Compound & Space group & Case & Functional & Remark & Result \\
\hline
bare TiN(100) slab & - & bis(ethylcyclopentadienyl)ruthenium adsorbed on a full inhibitor layer of pivalic acid (bound by tBuCOOH → C5H9O2* + ½ H2; 3.9 per nm²), cell footprint 1.78 nm² & optB88-vdW//r²SCAN+rVV10 & not checked against measurements; its electronic state is in doubt; the reference layer relaxed to a lower form & energy of molecular adsorption, with negative values meaning bound -0.70 eV \\
tetragonal MoSi2 (molybdenum disilicide) & I4/mmm, no. 139 & freestanding 1.17-nm-thick (001)-oriented thin film, atomic layers: 9, termination: Si on Mo (both surfaces), as-cut outer layer spacing: 1.29 Å, adsorbate: F (ordered, top surface), coverage: 9.7 atoms/nm² & r²SCAN & not checked against measurements & adsorption energy per F atom relative to ½ F2 (negative = bound, no ZPE) -4.54 eV \\